Calculated properties

Calculations on Ta₄Co₆RhCu (space group Cm) with r2SCAN meta-GGA yield a D(E) averaged from about 0.4 eV below to about 0.4 eV above EF of 1.070 states/eV per atom, a spin polarization ratio near the Fermi energy of -9.32 % and a largest atomic spin magnetic moment of 1.643 μ_B. With PBE+D3(BJ), we obtain for WS2 (space group P63/mmc) an εs of 11.6. Calculations on NbW₂Si₆ (space group C222) with PET-MAD-S 1.6 (machine-learned potential) (remark: without LO-TO splitting) yield a maximum zone-center phonon frequency (no LO-TO splitting) of 426 cm^-1. With DFT (PBEsol), we obtain for Ag₃Cu₅O₄ (space group Cm) (-0.8% uniaxial strain along [001]) a distance from oxygen to the furthest atom in its first coordination sphere of 1.839 Å and an average lateral strain of 0.416 %. With PBE+U, we obtain for La₃SmCr₄O₁₂ (space group Pm) a unit cell dimension a of 5.525 Å, a lattice constant b of 7.848 Å, a lattice constant c of 5.606 Å and an interaxial angle β in the conventional cell of 90.10 °. Calculations on CoCu₂Ni (space group P3m1) with DFT-LDA yield a D(E) averaged from about 0.2 eV below to about 0.2 eV above EF of 0.913 states/eV per atom, an average band velocity magnitude at EF of 3.180 10⁵ m/s, a spin polarization ratio near the Fermi energy of -60.58 % and a largest atomic spin magnetic moment of 1.544 μ_B. Calculations on ScAlGa₆O₁₂ (space group P1) (+1.5% biaxial strain in the (001) plane) with HSE06 hybrid DFT yield a calculated band-gap energy of 4.09 eV. With RPBE, we obtain for Zn₂SeTe (space group P-4m2) (+0.5% biaxial strain in the (100) plane) a cell volume per atom of 27.6 Å^3/atom. Calculations on bixbyite indium sesquioxide with r2SCAN meta-GGA yield a calculated band-gap energy of 1.47 eV. In experiments on it, the band gap is 2.61 eV (indirect). With r2SCAN meta-GGA, we obtain for HfVPtSe₆ (space group P3m1) a D(E) averaged from about 0.2 eV below to about 0.2 eV above EF of 0.294 states/eV per atom, a spin polarization ratio near the Fermi energy of 70.94 % and a largest atomic spin magnetic moment of 1.612 μ_B. Calculations on a 2D sheet of nickel monotelluride (NiTe) with DFT-LDA yield a work function of 4.65 eV. With PET-MAD-S 1.6 (machine-learned potential), we obtain for NbPF (space group Cmmm) (-2.4% uniaxial strain along [010]) a strain energy of 8.782 meV/atom and a uniaxial stress (+ tensile, − compressive) of -7.184 GPa. Calculations on Ca2ZnO2Cl2 (space group I4/mmm) (at 15 GPa) with DFT (PBEsol) yield a unit cell dimension a of 3.815 Å, a lattice constant c of 13.38 Å, a mass density of 4.238 g/cm^3, a mean distance to the closest neighbouring atom of 2.221 Å, a minimum distance from Zn to its nearest neighbors of 1.907 Å and a distance from zinc to the furthest atom in its first coordination sphere of 1.907 Å. Calculations on Hg₂SSe (space group R-3m) with DFT-LDA yield a lowest ω_opt(Γ) (< 0 if imaginary) of -66.58 cm^-1. With MACE-MPA-0+D3(BJ) (machine-learned potential), we obtain for CdZnS₂ (space group P6₃mc) (-2% biaxial strain in the (10-10) plane) a cell volume per atom of 21.8 Å^3/atom. With GLLB-SC, we obtain for KBiTi₂O₆ (space group Fm-3m) (at 2 GPa) an average electron effective mass of 0.38 m0. Calculations on NiCu₂Al (space group R-3m) (+1.5% uniaxial strain along [0001]) with EAM (force field) yield a cell volume per atom of 12.9 Å^3/atom. Calculations on Fe₄MnNi₂ (space group R-3m) with AM05 yield a net magnetization of 2.02 μB per atom. With revPBE+D3, we obtain for AlB₃N₄ (space group Imm2) (at 1.5 GPa) a cell volume per atom of 9.3 Å^3/atom. With r2SCAN meta-GGA, we obtain for Nb₄MnS₈ (space group P6₃/mmc) (remark: not the ground state) a calculated band-gap energy of 0.00 eV. Calculations on berndtite (stannic sulfide) (space group P-3m1) with PBE+D3(BJ) yield a cell volume per atom of 22.5 Å^3/atom. With vdW-DF-cx, we obtain for GeSi₉ (space group I-4m2) (remark: doubtful) an average electron effective mass of 0.26 m0. With BLYP, we obtain for V₂Ir₃Cu₃ (space group P-4m2) (at 5 GPa) a net magnetization of 0.20 μB per atom. Calculations on MnCr2CoB2 (space group Cm) with PET-OMat-S (machine-learned potential) yield an E_f of -0.36 eV per atom.